Simulation summary

formula, system, method, remark, result
reaction Ti(C6H6)2* → Ti(cyclo[CCHCHCHCHCH])(C6H6)* + H* on Si-terminated C54-TiSi2(111) precovered with 17.6 Ti per nm², in-plane cell area 1.82 nm², rev-vdW-DF2, this method missed its lab check on clean surfaces' barriers; the surface itself rearranges, transition-state energy relative to the gas-phase reactant -4.08 eV; difference in gas-referenced transition-state energy between the covered and clean surfaces (covered − clean) -3.60 eV
atomic Ru adsorbed on Ru(10-15) precovered with 11.8 O per nm², 1.35 nm² cell, rev-vdW-DF2, "the layer rearranges into a higher form than its reference, and a lower one may exist; the search may have missed a lower arrangement of the layer", q_Bader(ads) 0.88 e; work-function difference between the surface with and without the adsorbate -0.02 eV; highest adsorbate normal-mode frequency (harmonic approximation) 333 cm^-1